gaseous Nb(NtBu)Cl, name: (tert-butylimido)chloroniobium by G0W0@ωB97X-D3(BJ)//ωB97X-D3(BJ) (remark: not checked against measurements) => electron binding energy of occupied level 7, numbered downward from the highest with degenerate levels taken together 12.4 eV, electron binding energy of occupied level 8, numbered downward from the highest with degenerate levels taken together 12.6 eV, electron binding energy of occupied level 9, numbered downward from the highest with degenerate levels taken together 13.1 eV, electron binding energy of occupied level 10, numbered downward from the highest with degenerate levels taken together 13.9 eV, electron binding energy of occupied level 11, numbered downward from the highest with degenerate levels taken together 15.2 eV, electron binding energy of occupied level 12, numbered downward from the highest with degenerate levels taken together 15.4 eV
gaseous SiCl2(NH2)2, name: diaminodichlorosilane by G0W0@ωB97X-D3(BJ)//ωB97X-D3(BJ) => electron binding energy of occupied level 7, numbered downward from the highest with degenerate levels taken together 14.7 eV, electron binding energy of occupied level 8, numbered downward from the highest with degenerate levels taken together 15.2 eV, electron binding energy of occupied level 9, numbered downward from the highest with degenerate levels taken together 17.5 eV, electron binding energy of occupied level 10, numbered downward from the highest with degenerate levels taken together 18.3 eV
gaseous CHClBr, name: bromochloromethyl radical by G0W0@ωB97X-D3(BJ)//ωB97X-D3(BJ) (remark: not checked against measurements) => electron binding energy of occupied level 7, numbered downward from the highest with degenerate levels taken together 15.2 eV, electron binding energy of occupied level 8, numbered downward from the highest with degenerate levels taken together 16.3 eV, electron binding energy of occupied level 9, numbered downward from the highest with degenerate levels taken together 20.2 eV, electron binding energy of occupied level 10, numbered downward from the highest with degenerate levels taken together 21.0 eV, electron binding energy of occupied level 11, numbered downward from the highest with degenerate levels taken together 25.3 eV, electron binding energy of occupied level 12, numbered downward from the highest with degenerate levels taken together 27.7 eV
gaseous IrH(CO)4, name: tetracarbonylhydridoiridium by G0W0@ωB97X-D3(BJ)//ωB97X-D3(BJ) (remark: not checked against measurements) => electron binding energy of occupied level 7, numbered downward from the highest with degenerate levels taken together 16.8 eV, electron binding energy of occupied level 8, numbered downward from the highest with degenerate levels taken together 17.4 eV, electron binding energy of occupied level 9, numbered downward from the highest with degenerate levels taken together 19.3 eV, electron binding energy of occupied level 10, numbered downward from the highest with degenerate levels taken together 20.0 eV, electron binding energy of occupied level 11, numbered downward from the highest with degenerate levels taken together 35.3 eV
gaseous AlH(NHMe), name: hydrido(methylamido)aluminium by G0W0@ωB97X-D3(BJ)//ωB97X-D3(BJ) (remark: not checked against measurements) => electron binding energy of occupied level 7, numbered downward from the highest with degenerate levels taken together 14.7 eV, electron binding energy of occupied level 8, numbered downward from the highest with degenerate levels taken together 14.9 eV, electron binding energy of occupied level 9, numbered downward from the highest with degenerate levels taken together 16.4 eV, electron binding energy of occupied level 10, numbered downward from the highest with degenerate levels taken together 21.6 eV, electron binding energy of occupied level 11, numbered downward from the highest with degenerate levels taken together 26.9 eV
gaseous PtO(OH)2, name: dihydroxooxoplatinum by G0W0@ωB97X-D3(BJ)//ωB97X-D3(BJ) (remark: not checked against measurements) => electron binding energy of occupied level 7, numbered downward from the highest with degenerate levels taken together 15.0 eV, electron binding energy of occupied level 8, numbered downward from the highest with degenerate levels taken together 15.7 eV, electron binding energy of occupied level 9, numbered downward from the highest with degenerate levels taken together 18.2 eV, electron binding energy of occupied level 10, numbered downward from the highest with degenerate levels taken together 29.1 eV, electron binding energy of occupied level 11, numbered downward from the highest with degenerate levels taken together 31.7 eV
gaseous RuOCl3, name: trichlorooxoruthenium by G0W0@ωB97X-D3(BJ)//ωB97X-D3(BJ) (remark: not checked against measurements) => electron binding energy of occupied level 7, numbered downward from the highest with degenerate levels taken together 13.3 eV, electron binding energy of occupied level 8, numbered downward from the highest with degenerate levels taken together 13.8 eV, electron binding energy of occupied level 9, numbered downward from the highest with degenerate levels taken together 14.2 eV, electron binding energy of occupied level 10, numbered downward from the highest with degenerate levels taken together 14.4 eV, electron binding energy of occupied level 11, numbered downward from the highest with degenerate levels taken together 14.8 eV, electron binding energy of occupied level 12, numbered downward from the highest with degenerate levels taken together 15.6 eV
gaseous AlMe(dmae), name: (2-dimethylaminoethoxo)(methyl)aluminium by G0W0@ωB97X-D3(BJ)//ωB97X-D3(BJ) (remark: not checked against measurements) => electron binding energy of occupied level 7, numbered downward from the highest with degenerate levels taken together 11.7 eV, electron binding energy of occupied level 8, numbered downward from the highest with degenerate levels taken together 11.9 eV, electron binding energy of occupied level 9, numbered downward from the highest with degenerate levels taken together 13.1 eV, electron binding energy of occupied level 10, numbered downward from the highest with degenerate levels taken together 13.4 eV, electron binding energy of occupied level 11, numbered downward from the highest with degenerate levels taken together 13.5 eV, electron binding energy of occupied level 12, numbered downward from the highest with degenerate levels taken together 14.2 eV
gaseous Ti(NHMe)(OMe)3, name: trimethoxo(methylamido)titanium by G0W0@ωB97X-D3(BJ)//ωB97X-D3(BJ) (remark: not checked against measurements) => electron binding energy of occupied level 7, numbered downward from the highest with degenerate levels taken together 11.8 eV, electron binding energy of occupied level 8, numbered downward from the highest with degenerate levels taken together 14.1 eV, electron binding energy of occupied level 9, numbered downward from the highest with degenerate levels taken together 14.6 eV, electron binding energy of occupied level 10, numbered downward from the highest with degenerate levels taken together 15.0 eV, electron binding energy of occupied level 11, numbered downward from the highest with degenerate levels taken together 15.0 eV, electron binding energy of occupied level 12, numbered downward from the highest with degenerate levels taken together 15.2 eV
gaseous MeCp, name: methylcyclopentadienyl radical by G0W0@ωB97X-D3(BJ)//ωB97X-D3(BJ) (remark: not checked against measurements) => electron binding energy of occupied level 7, numbered downward from the highest with degenerate levels taken together 13.0 eV, electron binding energy of occupied level 8, numbered downward from the highest with degenerate levels taken together 13.8 eV, electron binding energy of occupied level 9, numbered downward from the highest with degenerate levels taken together 14.6 eV, electron binding energy of occupied level 10, numbered downward from the highest with degenerate levels taken together 14.8 eV, electron binding energy of occupied level 11, numbered downward from the highest with degenerate levels taken together 14.9 eV, electron binding energy of occupied level 12, numbered downward from the highest with degenerate levels taken together 16.7 eV
gaseous SiFClI, name: chlorofluoroiodosilyl radical by G0W0@ωB97X-D3(BJ)//ωB97X-D3(BJ) (remark: not checked against measurements) => electron binding energy of occupied level 7, numbered downward from the highest with degenerate levels taken together 13.4 eV, electron binding energy of occupied level 8, numbered downward from the highest with degenerate levels taken together 15.5 eV, electron binding energy of occupied level 9, numbered downward from the highest with degenerate levels taken together 15.9 eV, electron binding energy of occupied level 10, numbered downward from the highest with degenerate levels taken together 16.5 eV, electron binding energy of occupied level 11, numbered downward from the highest with degenerate levels taken together 16.6 eV, electron binding energy of occupied level 12, numbered downward from the highest with degenerate levels taken together 18.9 eV
gaseous AsCl2, name: arsenic dichloride by G0W0@ωB97X-D3(BJ)//ωB97X-D3(BJ) (remark: not checked against measurements) => electron binding energy of occupied level 7, numbered downward from the highest with degenerate levels taken together 14.4 eV, electron binding energy of occupied level 8, numbered downward from the highest with degenerate levels taken together 18.9 eV, electron binding energy of occupied level 9, numbered downward from the highest with degenerate levels taken together 19.9 eV, electron binding energy of occupied level 10, numbered downward from the highest with degenerate levels taken together 25.3 eV, electron binding energy of occupied level 11, numbered downward from the highest with degenerate levels taken together 26.3 eV